First-principles data

Nb<sub>2</sub>WSi<sub>3</sub>Ge<sub>3</sub> in C2, monoclinic / WC (remark: doubtful: it includes the strain energy of another functional's geometry) / energy of mixing ΔE<sub>mix</sub> (reference states: Nb<sub>2</sub>WSi<sub>6</sub> and Nb<sub>2</sub>WGe<sub>6</sub>, both in space group C222) 24.68 meV atom⁻¹